Calculated properties

* monoclinic PuTl2NaCl6 (No. 14): r²SCAN+rVV10 net moment 0.0 μB per atom
* monoclinic RuPbCsBr6 (No. 5): r²SCAN+rVV10 net moment 0.1 μB per atom
* tetragonal CuPd2Rh (No. 123): r2SCAN net moment 0.5 μB per atom
* Cu3Zn(P2O7)2 (P21/c): r2SCAN net moment 0.0 μB per atom
* tetragonal Ti2Np2O5S2 (No. 139): r2SCAN net moment 0.7 μB per atom
* BaLa2Co3O9 (P-3): r²SCAN+U net moment 0.3 μB per atom
* rhombohedral TlTcS2O8 (No. 148): r2SCAN net moment 0.2 μB per atom
* monoclinic Ce4O4Se3 (No. 12): r2SCAN net moment 0.3 μB per atom
* orthorhombic PaAgCsSe3 (No. 63): r²SCAN+rVV10 net moment 0.0 μB per atom
* tetragonal Ta2CeRbO7 (No. 123): r²SCAN+U net moment 0.0 μB per atom
* rhombohedral RhCo2Sc4 (No. 166): r2SCAN net moment 0.0 μB per atom
* triclinic KMnCl3·2H2O (No. 2): r²SCAN+U net moment 0.5 μB per atom
* MnNb2S6 (C2/m): r²SCAN+rVV10 net moment 0.0 μB per atom
* trigonal CrBe2Ac3O8 (No. 164): r²SCAN+U net moment 0.0 μB per atom
* Cs2AgBr3Cl (Amm2): r²SCAN+rVV10 net moment 0.0 μB per atom
* tetragonal Al4GaFe15 (No. 123): r2SCAN net moment 1.8 μB per atom
* trigonal InNiCsCl6 (No. 149): r²SCAN+U+rVV10 net moment 0.2 μB per atom
* triclinic CuHBS3O12 (No. 2): r²SCAN+U net moment 0.0 μB per atom
* tetragonal In3Ni12Cr (No. 123): r2SCAN net moment 0.0 μB per atom
* orthorhombic Sc4NTe3 (No. 65): r2SCAN net moment 0.0 μB per atom
* FeSO4·2H2O (Pccn): r²SCAN+U net moment 0.0 μB per atom
* tetragonal MoNa2RbO4 (No. 121): r²SCAN+U net moment 0.0 μB per atom
* CrRuAs2 (Pmn21): r2SCAN net moment 0.7 μB per atom
* hexagonal europium disilicide (No. 191): r2SCAN net moment 0.0 μB per atom